Computed values

crystal & symmetry & case & theory & remark & result \\
\hline
Au2 Ba1 Ca1 Si2 & Pmm2 & - & PET-OMAD-S (machine-learned potential) & without LO-TO splitting & highest zone-center phonon 349 cm-1 \\
Ge1 Sb2 Se2 Te2 & - & sheet & DFT (LDA) & doubtful: the gap is so narrow that the bands may be crossed or inverted & calculated smallest direct gap 0.287 eV \\
Al2 C4 Nb3 Ti3 & P$\bar{3}$m1 & (0001)-plane biaxial strain: +2% & rSCAN & - & density of states within about 0.4 eV of the Fermi level 0.321 states/eV per atom; energy relative to the unstrained cell 13.01 meV/atom; mean in-plane stress, positive in tension 7.872 GPa \\
RuNiSi4 & R-3m & - & DFT-PBE & doubtful: it includes the strain energy of another functional's geometry & formation energy -0.32 eV/atom \\
Ba1 Ca3 & Fm$\bar{3}$m & with the lattice vectors of BaSr$_3$ & DFT-PBE & - & bulk modulus 13 GPa \\
cubic K$_2$TeCl$_6$ & - & external pressure of 1 GPa & B3LYP & - & calculated band gap 3.48 eV \\
DyNiSi & Pnma & - & DFT-PBE & - & formation energy -0.82 eV/atom \\
Al5 In1 P6 & Cm & - & GFN1-xTB (tight binding) & - & shear modulus (Hill average) 33.30 GPa; Young's modulus (Hill average) 86.03 GPa; Poisson's ratio (Hill average) 0.292; Vickers hardness (empirical estimate) 5.028 GPa; longitudinal speed of sound in a polycrystal 6.483 km/s; transverse speed of sound in a polycrystal 3.514 km/s \\
CoNiSi4 & R-3m & - & LAK & - & density of states within about 0.2 eV of the Fermi level 0.166 states/eV per atom \\
Cd1 O3 Zn2 & P6$_3$mc & uniaxial strain ε = +0.8% along [0001] & DFT-PBEsol & - & lattice constant a 3.305 Å; lattice constant c 16.63 Å; density 6.148 g/cm³; mean distance to the nearest neighbour 1.992 Å; shortest distance from Zn to its first shell of neighbours 1.940 Å; longest distance from Zn to its first shell of neighbours 2.006 Å \\
Cd1 S2 Zn1 & R3m & (10$\bar{1}$0)-plane biaxial strain: -1.5% & DFT-PBEsol & - & lowest optical phonon at the zone centre (negative if imaginary) 49.10 cm⁻¹ \\
In3 Ru1 & P4$_2$/mnm & - & HSE06@PBE & - & calculated band gap 0.59 eV \\
Pd1 Si2 Ti1 & Pmc2$_1$ & uniaxial strain ε = -1.2% along [001] & DFT-PBE & - & volume 14.9 Å³/atom \\
O1 Ti1 & P$\bar{6}$2m & - & DFT (LDA) & doubtful: it includes the strain energy of another functional's geometry & energy relative to the C2/m structure -69.61 meV/atom \\
Ga4Al4N5P3 & Pm & -1.5% uniaxial strain along [001] & MACE-MPA-0 (machine-learned potential) & - & energy relative to the unstrained cell 1.586 meV/atom; uniaxial stress, positive in tension -2.396 GPa \\
C5 Si4 Sn1 & P3m1 & - & DFT-PBE & - & lowest optical phonon at the zone centre (negative if imaginary) 101.9 cm⁻¹; mean electronic relative permittivity 7.647 \\